bare Cu(111), reaction RuO4 → RuO3* + O* at a full inhibitor layer of octylphosphonic acid (bound by OctPO3H2 → PC8H18O3* + ½ H2; 5.4 per nm²), 1.48 nm² cell by r2SCAN+rVV10 (remark: the inhibitors move aside, over an unknown barrier) => r‡(Ru–O) for the reacting atoms 2.63 Å, r‡(Ru–Cu) for the reacting atoms 2.67 Å, r‡(O–Cu) for the reacting atoms 1.99 Å